DFT results

La6Ni2Au [Immm] was studied in r2SCAN meta-GGA, where its volume equals 28.6 Å³ per atom.

Ti6IrN4 [Cmcm] was studied in r2SCAN meta-GGA, where its volume equals 11.3 Å³ per atom.